First-principles data

[r2SCAN] low-density amorphous InGaZnO4 (4.75 g/cm³), O atom (neighbours Zn at 1.94 Å (which has 4 O), In at 2.05 Å (4 O), In at 2.14 Å (5 O); 2.69 Å from the defect) at an O vacancy holding one H (charge +1; as H on metal; the missing O was bonded to 3 In; nearest metals In at 2.0 Å, In at 2.2 Å, In at 2.3 Å, Ga at 3.2 Å and Zn at 3.6 Å) (remark: not checked against measurements; a learned potential made the glass; without the cell's charged background, about 0.2 eV higher per unit of positive charge; with the core hole its sign may differ): initial-state O 1s binding energy relative to the average for oxygen in the defect-free film = 0.18 eV, initial-state contribution to the O 1s binding energy shift, referenced to the same atom with no defect present = 0.51 eV